DFT results

largely disordered ScTi/a-HfO2 stack, with 7 interfacial O atoms per nm² by DFT (r2SCAN) (remark: a learned potential made the glass; this method failed its lab check) -> WF_eff 3.379 eV
crystalline W3Ir/a-HfSiO4 stack, with 7 interfacial O atoms per nm² by DFT (r2SCAN) (remark: a learned potential made the glass; this method failed its lab check) -> WF_eff 5.432 eV
Ba3Ta on amorphous SiO2 by DFT (r2SCAN) (remark: a learned potential made the glass) -> WF_eff 2.774 eV, Φm of the separated electrode 2.259 eV
crystalline CuMo/a-HfO2 stack, with 4.5 interfacial O atoms per nm² by DFT (r2SCAN) (remark: a learned potential made the glass; this method failed its lab check) -> WF_eff 4.492 eV
FePt/a-ZrO2 stack by DFT (r2SCAN) (remark: a learned potential made the glass; this method failed a lab check: effective work function on HfO₂) -> WF_eff 4.709 eV
crystalline MoAlC2/a-HfSiO4 stack, with 4.5 interfacial O atoms per nm² by DFT (r2SCAN) (remark: a learned potential made the glass; this method failed its lab check) -> WF_eff 4.292 eV
crystalline AgMo/a-HfO2 stack, with 4.5 interfacial O atoms per nm² by DFT (r2SCAN) (remark: a learned potential made the glass; this method failed its lab check) -> WF_eff 4.508 eV
crystalline Ta3NbN4 on amorphous HfO2 by DFT (r2SCAN) (remark: a learned potential made the glass; this method failed its lab check) -> WF_eff 4.828 eV